Simulation summary

According to PBEsol ΔSCF on r²SCAN+rVV10 geometries, a surface O atom (bonded to H and Si, and to Hf of the adsorbate; 0.1 Å above the adsorbate-free surface's top heavy atom) beside the adsorbed product of the step Si-O-H* + HfCl4 → Si-O-HfCl3* + HCl (earlier: SiCl4 binds at O-H and loses Cl as HCl, then H2O replaces the grafted group's Cl with OH, releasing HCl (three times)) on α-cristobalite SiO₂(101) surface with 4.9 single silanol groups per nm² (coverage 0.61 per nm²) (remark: its lab check passed, but had no case like this; the product may have lower forms) has a core-level O 1s binding energy (from the vacuum level of the adsorbate-free surface, calibrated to one measured line) of 539.25 eV and a core-level O 1s binding-energy shift (relative to the substrate's own line) of 1.30 eV.